DFT results

* B2NP (I-42d), +1.5% biaxial strain in the (110) plane: HSE06@PBE calculated Eg 3.29 eV